First-principles data

## Ni5InP (space group P4/mmm)
PBEsol results
ρ(300 K) for 8 nm × 8 nm wire: 30.2 μΩ cm

## Ac2Ni2Br (space group P-6m2, hexagonal)
PBEsol results
ρ(300 K) for 8 nm × 8 nm wire: 64.8 μΩ cm

## Sr2Au2GeSi (space group P-6m2, hexagonal)
PBEsol results
ρ(300 K) for 8 nm × 8 nm wire: 32.9 μΩ cm

## LiPd (space group P-6m2)
PBEsol results
ρ(300 K) for 8 nm × 8 nm wire: 7.8 μΩ cm

## AuTh2N2 (space group I4/mmm, tetragonal)
PBEsol results
ρ(300 K) for 8 nm × 8 nm wire: 29.2 μΩ cm

## Sr2RhH6 (space group Fm-3m, cubic)
PBEsol results
ρ(300 K) for 8 nm × 8 nm wire: 42.8 μΩ cm

## TiMoB4 (space group P6/mmm)
PBEsol results
ρ(300 K) for 8 nm × 8 nm wire: 21.4 μΩ cm

## tetradymite-type Hf2PTe2
PBEsol results
ρ(300 K) for 8 nm × 8 nm wire: 43.4 μΩ cm

## Y2BiPo (space group R-3m)
PBEsol results
ρ(300 K) for 8 nm × 8 nm wire: 54.2 μΩ cm

## Pt2BeZn (space group P4/mmm)
PBEsol results
ρ(300 K) for 8 nm × 8 nm wire: 12.3 μΩ cm

## KPd3Bi4 (space group P-3m1)
PBEsol results
ρ(300 K) for 8 nm × 8 nm wire: 37.7 μΩ cm

## Pt2CdZn (space group P4/mmm, tetragonal)
PBEsol results
ρ(300 K) for 8 nm × 8 nm wire: 14.8 μΩ cm

## CaRuGe (space group P4/nmm)
PBEsol results
ρ(300 K) for 8 nm × 8 nm wire: 61.3 μΩ cm

## Sc2IrH2 (space group I4/mmm, tetragonal)
PBEsol results
ρ(300 K) for 8 nm × 8 nm wire: 20.3 μΩ cm

## RaSi (space group Cmcm, orthorhombic)
PBEsol results
ρ(300 K) for 8 nm × 8 nm wire: 34.5 μΩ cm

## fluorite-type ScH2 (space group Fm-3m)
PBEsol results
ρ(300 K) for 8 nm × 8 nm wire: 20.0 μΩ cm
density × phonon-limited electrical resistivity at room temperature: 32.0 μΩ cm g/cm³